vanadium monoselenide [P6_3/mmc, no. 194] was studied in PBEsol, where its formation energy equals -0.5 eV/atom.
A 2D sheet of rhombohedral bismuth triiodide [R-3, no. 148] (2 monolayers) was studied in r2SCAN+D3(BJ), where its cleavage energy equals 0.2 J/m2.
The (001) surface of Fe2Ni3 [Immm] (12.7 Å film) was studied in EAM (force field), where its surface energy equals 2.0 J/m2.
Within PBE, MgGeN2 [P3m1] (remark: doubtful: it includes the strain energy of another functional's geometry) is found to have a formation energy of -0.4 eV/atom.
A B substitutional on Si (next to 2 Ge and 2 Si) in Si2CGe [Pmm2, no. 25] (1-in-16 replacement) was studied in PET-OMat-S (machine-learned potential), where its substitution energy equals -0.6 eV.
An O substitutional on N (site 2 of 2) in δ-molybdenum mononitride [P6_3mc, no. 186] (1-in-16 replacement) was studied in PBE, where its lattice constant a equals 5.737 Å, its lattice constant c equals 5.684 Å, its mean distance from the doped site to its 6 nearest neighbours equals 2.245 Å and its change in volume per atom equals 0.209 %.
Within HSE06@PBE, a 2D sheet of Mg2ZnCl6 (magnesium zinc chloride) [C2/m, no. 12] (2 monolayers) is found to have an electron affinity of 2.7 eV.
A 2D sheet of 1T-titanium diselenide [P-3m1, no. 164] (5 monolayers) was studied in PBE+D3(BJ), where its work function equals 5.3 eV.